Within PET-OMat-S (machine-learned potential), Nb5Mn4Ni [P4/mmm] is found to have an elastic constant C44 of 52.57 GPa, a Poisson's ratio (Hill average) of 0.354, a longitudinal speed of sound in a polycrystal of 5.774 km/s, a transverse speed of sound in a polycrystal of 2.747 km/s and an elastic Debye temperature of 377.1 K.

Within HSE06 hybrid DFT, Fe3CoPdMn [P3m1] (at 20 GPa) is found to have a net magnetic moment of 2.5 μB per atom.

NiCoAl4 [P3m1] was studied in PET-OMat-S (machine-learned potential) (remark: without LO-TO splitting), where its highest zone-center phonon frequency equals 360 cm⁻¹.

Pt3Mn4 [R3] (pressure: 20 GPa) was studied in DFT (PBEsol) (remark: not the ground state; doubtful: the cells may be in different spin or electronic states, so their differences needn't come from the stated change), where its net magnetic moment equals 0.1 μB per atom.